{"compound": "CuAu-ordered In₀.₅Al₀.₅As", "space_group": "P4̄m2, No. 115", "system": "substitutional Sn on the In site, 25% Sn-doped", "method": "DFT-PBEsol", "calculated HOMO-LUMO gap [eV]": 0.000}
{"compound": "SrHfO₃", "space_group": "Pnma, No. 62", "system": "(100) slab, film thickness 5.8 Å", "method": "DFT-PBEsol", "γ_surf [J/m²]": 1.24}
{"compound": "Ag₄TiS₄", "space_group": "I4̄2m, No. 121", "method": "PET-MAD-S 1.6 (machine-learned potential)", "C44 [GPa]": 7.15, "polycrystalline Poisson's ratio ν (Hill average)": 0.358, "longitudinal acoustic velocity (polycrystalline average) [km/s]": 3.528, "speed of sound (shear waves, polycrystal) [km/s]": 1.659, "Debye temperature derived from elastic moduli [K]": 198.2}
{"compound": "ordered Cs₀.₅Rb₀.₅", "space_group": "P4/mmm, No. 123", "system": "neutral Cs-on-Rb antisite defect, calculated in a cell of 32 atoms", "method": "DFT-PBE", "average nearest-neighbor outward relaxation at the defect site [Å]": 0.037, "largest host-atom relaxation distance [Å]": 0.068}
{"compound": "Pb₂GeSi₃C₆", "space_group": "P31m, No. 157", "method": "LAK", "directionally averaged hole effective mass (harmonic mean) [m0]": 0.430}
{"compound": "orthorhombic V₂O₅", "space_group": "Pmmn, No. 59", "system": "(010) slab, film thickness 11.5 Å", "method": "PBE+U", "remark": "doubtful: it includes the strain energy of another functional's geometry", "γ_surf [J/m²]": 0.61}
{"compound": "In₂AlP₃", "space_group": "I4̄m2, No. 119", "system": "(100) slab, film thickness 4.1 Å", "method": "HSE06@PBE", "CBM depth below vacuum [eV]": 3.46}
{"compound": "BiRuO₃", "space_group": "R3c, No. 161", "system": "neutral O monovacancy, calculated in a cell of 30 atoms", "method": "DFT-PBE", "electronic density of states near the Fermi level (within about 0.4 eV) [states/eV per atom]": 0.565}
{"compound": "K₂S", "space_group": "Fm3̄m, No. 225", "method": "PET-OMat-S+D3(BJ) (machine-learned potential)", "longitudinal acoustic velocity (polycrystalline average) [km/s]": 4.165, "speed of sound (shear waves, polycrystal) [km/s]": 2.155, "Debye temperature derived from elastic moduli [K]": 224.0}
{"compound": "HfTiN", "space_group": "Cmmm, No. 65", "system": "(010) slab, film thickness 15.1 Å", "method": "DFT-PBEsol", "remark": "doubtful: it includes the strain energy of another functional's geometry", "γ_surf [J/m²]": 2.99}
{"compound": "ordered Si₀.₂₅Ge₀.₇₅", "space_group": "Imm2, No. 44", "method": "DFT-PBE", "average distance from Si to its 4 nearest neighbors [Å]": 2.435}
{"compound": "Fe4SbAs", "space_group": "P4mm", "system": "neutral As interstitial, 24-atom cell", "method": "DFT-PBEsol", "largest host-atom relaxation distance [Å]": 1.967}
{"compound": "ZrGeO₄", "space_group": "Cmmm, No. 65", "system": "(010) slab, film thickness 13.4 Å", "method": "DFT-PBEsol", "γ_surf [J/m²]": 1.09}
{"compound": "ZnSnO₃", "space_group": "C2/m, No. 12", "system": "(001) slab, film thickness 7.7 Å", "method": "SevenNet-0+D3(BJ) (machine-learned potential)", "γ_surf [J/m²]": 1.03}
{"compound": "rhombohedral LaCuO₃", "system": "(112̄0) slab, film thickness 11.0 Å", "method": "DFT-PBEsol", "remark": "doubtful: the cells may differ in a second way, such as a distortion that only some of them made, so their differences needn't come from the stated change", "workfunction [eV]": 5.96}
{"compound": "Hf₂ZrS₅Te", "space_group": "P3m1, No. 156", "method": "PBE+D3(BJ)", "remark": "doubtful", "electronic density of states near the Fermi level (within about 0.4 eV) [states/eV per atom]": 0.149}